a-MgAl₂O₄, one H2 molecule; transition-state theory on PBE0-D3(BJ) on r²SCAN+rVV10 geometries (remark: not checked against measurements; a learned potential made the glass; uncertain by an order of magnitude or more; a real film may be far more permeable; in some cells a lower path may be missing); common logarithm of the infinite-dilution permeability in mol m⁻¹ s⁻¹ Pa⁻¹ at T = 25 °C (median of 5 supercells) -44.9; common logarithm of the infinite-dilution permeability in mol m⁻¹ s⁻¹ Pa⁻¹ at T = 200 °C (median of 5 supercells) -33.3; common logarithm of the infinite-dilution permeability in mol m⁻¹ s⁻¹ Pa⁻¹ at T = 400 °C (median of 5 supercells) -27.4
ordered AlSb₀.₅As₀.₅ (P4̄m2), H atom occupying an As lattice site, chemically ordered alloy, growth conditions giving the lowest formation energy, Δμ(H) = -0.71 eV, Δμ(As) = -1.22 eV with respect to elemental H and As; r²SCAN+rVV10 with HSE06 band edges (remark: not checked against measurements); formation energy at the VBM for charge state 0 2.89 eV; formation energy at the VBM for charge state -1 4.18 eV; E_form (E_F at midgap) 2.89 eV
reaction Ni(dmap)2* → Ni(CH3N(CH3)CH2C(CH3)O)(dmap)* + H* on Ni/Si-terminated NiSi(111) precovered with 3.9 CH3 per nm², 1.54 nm² cell, dmap: 1-dimethylamino-2-propoxide; rev-vdW-DF2 (remark: this method missed its lab check on clean surfaces' barriers; a bond is so stretched that an adsorbate may be little more than its pieces; the barrier may be far too high, as the path may not begin at the reactant's lowest pose; the layer rearranges into a higher form than its reference, and a lower one may exist); energy barrier for the surface reaction from the adsorbed initial state 3.31 eV
a-InGaZnO (In:Ga:Zn = 2:1:1), O atom (bonded to 2 In and 1 Ga; 2.76 Å from the defect) at an O vacancy (charge +2; the missing O was bonded to 2 Ga and 1 Zn; nearest metals Ga at 1.8 Å, Zn at 1.9 Å, Ga at 2.7 Å, Ga at 2.7 Å and Ga at 3.4 Å); DFT-r2SCAN (remark: such values missed their lab check; a learned potential made the glass); ¹⁷O QCC (C_Q) 5.76 MHz; η (EFG) 0.42